{"formula": "tetragonal MnPd4", "sg": "I4/m", "case": "(110) facet, 4.3 Å film", "xc": "r2SCAN meta-GGA", "remark": "not the ground state", "work function [eV]": 4.7}
{"formula": "trigonal ordered HfPtS1.5Se2.5", "sg": "P3m1", "case": "Sc_Hf (site 2 of 2), 1 in 8", "xc": "r²SCAN+D3(BJ)", "substitution energy [eV]": -0.1}
{"formula": "hexagonal BaMo6Te6", "sg": "P-6", "case": "V_Te^× (site 1 of 2), 26-atom cell, from the pure elements", "xc": "r2SCAN meta-GGA", "defect formation energy [eV]": 2.6}
{"formula": "tetragonal Ag2AlBSe4", "sg": "I-4", "xc": "PBEsol+D3(BJ)", "mean electron mass [electron masses]": 0.13}
{"formula": "monoclinic NbMoS2Se2", "sg": "Cm", "xc": "rVV10", "density of states within about 0.2 eV of the Fermi level [states/eV per atom]": 0.617, "shear modulus (Hill average) [GPa]": 31.25, "Young's modulus (Hill average) [GPa]": 78.30, "Poisson's ratio (Hill average)": 0.253}
{"formula": "monoclinic SrPb2C3O9", "sg": "C2", "xc": "r2SCAN meta-GGA", "energy of formation [eV per atom]": -1.8}
{"formula": "CsLiCu2Br4", "sg": "I222", "case": "(010) surface, 12.5 Å film", "xc": "PET-OMat-S+D3(BJ) (machine-learned potential)", "surface energy [J/m²]": 0.2}
{"formula": "A15 Ti3Ir", "case": "Re_Ti, 1 in 24", "xc": "DFT-LDA", "density of states within about 0.4 eV of the Fermi level [states/eV per atom]": 1.267}
{"formula": "Ga2Si2O7", "sg": "P21/c", "case": "(010) surface, 4.7 Å film", "xc": "HSEsol", "calculated smallest direct gap [eV]": 4.257}
{"formula": "Cs3MnI5", "sg": "I4/mcm", "case": "neutral I vacancy (next to 6 Cs), 36-atom cell, from the pure elements", "xc": "r²SCAN+rVV10", "remark": "doubtful: it includes the strain energy of another functional's geometry", "defect formation energy [eV]": 3.6}
{"formula": "tetragonal La2Rh2In", "sg": "P4/mbm", "case": "(100) facet, 3.8 Å film", "xc": "DFT (PBEsol)", "remark": "doubtful", "work function [eV]": 2.6}
{"formula": "tetragonal Ti3Se", "sg": "I-4", "xc": "SevenNet-l3i5 (machine-learned potential)", "shear modulus (Hill average) [GPa]": 39.54, "Young's modulus (Hill average) [GPa]": 105.8, "elastic constant C11 [GPa]": 162.0, "elastic constant C12 [GPa]": 99.21, "elastic constant C13 [GPa]": 72.13, "elastic constant C33 [GPa]": 171.5}
{"formula": "tetragonal NiHfP2", "sg": "P4/nmm", "case": "Au_Ni, 1 in 8", "xc": "r2SCAN meta-GGA", "substitution energy [eV]": 2.5}
{"formula": "trigonal TaRhP", "sg": "P31m", "case": "C_i^×, 27-atom cell, from the pure elements", "xc": "DFT (PBEsol)", "defect formation energy [eV]": 1.9}
{"formula": "monoclinic Ta7Mo", "sg": "P2/m", "case": "Mo_Ta^× (site 2 of 4), 32-atom cell", "xc": "r2SCAN meta-GGA", "mean outward shift of the defect site's first shell of neighbours [Å]": -0.042, "largest shift of a host atom [Å]": 0.057}
{"formula": "MoB", "sg": "I41/amd", "case": "(100) surface, 4.7 Å film", "xc": "r2SCAN meta-GGA", "work function [eV]": 4.2}
{"formula": "rhombohedral Mg2FeTaO6", "sg": "R3", "case": "V_Ta^×, 40-atom cell", "xc": "r2SCAN meta-GGA", "remark": "not the ground state", "mean outward shift of the defect site's first shell of neighbours [Å]": 0.236, "largest shift of a host atom [Å]": 0.328}
{"formula": "GaAl2N3", "case": "(010) slab, about 14 Å thick ({110} on the underlying cubic axes), with In for the outermost Al", "xc": "HSE06 hybrid DFT", "calculated band gap [eV]": 2.6}
{"formula": "hexagonal Ba2Au6Ge3", "sg": "P-62m", "xc": "DFT (PBEsol)", "density of states within about 0.4 eV of the Fermi level [states/eV per atom]": 0.392, "shear modulus (Hill average) [GPa]": 10.92, "Young's modulus (Hill average) [GPa]": 31.17, "elastic constant C11 [GPa]": 121.9, "elastic constant C12 [GPa]": 69.76, "elastic constant C13 [GPa]": 45.47}
{"formula": "TlHClBr", "sg": "Cm", "case": "(010) surface, 10.0 Å film", "xc": "DFT (PBEsol)", "distance between the film's outermost nuclei [Å]": 7.933, "shortest distance between two atoms [Å]": 1.379}
{"formula": "2H-VSe2", "case": "2D sheet, 3 layers", "xc": "HSE06+D3(BJ)", "largest spin moment on one atom [μB]": 1.363}
{"formula": "rhombohedral Pd3NiSe6", "sg": "R3", "case": "V_Pd^× (site 1 of 3), 30-atom cell", "xc": "DFT (PBEsol)", "density of states within about 0.4 eV of the Fermi level [states/eV per atom]": 0.550}
{"formula": "CaRhSi", "sg": "P4/nmm", "case": "(100) surface, 14.3 Å film", "xc": "MACE-MPA-0 (machine-learned potential)", "surface energy [J/m²]": 1.0}
{"formula": "monoclinic Ca3YNi8", "sg": "Cm", "case": "Y_Ca^× (next to 3 Ca, 12 Ni and 1 Y), 36-atom cell, from the pure elements", "xc": "HSE06 hybrid DFT", "remark": "doubtful: it includes the strain energy of another functional's geometry", "defect formation energy [eV]": -0.8}